Compound	Symmetry	System	Theory	Remark	Result
orthorhombic Pd$_{5}$KSb$_{3}$	Cmcm, #63	-	r²SCAN	-	density 8.06 g/cm³; energy above competing phases -15 meV/atom; cohesive energy 3.73 eV/atom; states at Fermi level 0.38 per eV per atom
tetragonal Al$_{3}$Fe$_{4}$Si	I4/mmm, #139	-	r²SCAN	-	density 5.88 g/cm³; energy above competing phases 73 meV/atom; cohesive energy 4.45 eV/atom; states at Fermi level 0.67 per eV per atom
CdGeN2	Pna21	-	an optimally tuned hybrid with spin-orbit coupling	-	theoretical band gap 2.43 eV
tetragonal LiSiBO$_{4}$	I$\bar{4}$, #82	-	r2SCAN+rVV10	-	formation energy -2.80 eV/atom
(111) triclinic Al$_{13}$Mn$_{2}$ surface	P$\bar{1}$, #2	-	r²SCAN	perhaps lowered by a distortion	surface energy 1.19 J/m2
Dy2NiSi2	C2/m	-	r2SCAN+rVV10, for its lowest face	-	surface energy 1.21 J/m²; work function 2.85 eV
orthorhombic Fe$_{2}$B$_{7}$	Pbam, #55	-	r²SCAN	the magnetic order is undecided	largest atomic moment 1.25 μB; magnetisation 0.00 T; size of the spin polarisation at Fermi level 0.00 %; lead of parallel spins over the best other order -27 meV per magnetic atom
triclinic Hg$_{19}$As$_{10}$Br$_{18}$	P$\bar{1}$, #2	V$_{Br}^{0}$ defect, Br-rich growth conditions	r2SCAN+rVV10	-	formation energy 1.74 eV
monoclinic Zr$_{2}$Sc$_{3}$N$_{5}$	C2/m, #12	-	r²SCAN	-	volume 11.6 Å³/atom
cubic AlCo$_{4}$Fe$_{3}$	Im$\bar{3}$m, #229	-	r²SCAN	-	density 7.81 g/cm³; energy above competing phases 14 meV/atom; cohesive energy 4.86 eV/atom; states at Fermi level 0.20 per eV per atom
LiN2	P63/mmc	(21-30) surface	r2SCAN+rVV10	-	surface energy 0.61 J/m2
monoclinic Ca$_{3}$SiO$_{4}$Cl$_{2}$	P2$_{1}$/c, #14	-	r²SCAN	-	electronic permittivity by r2SCAN 2.85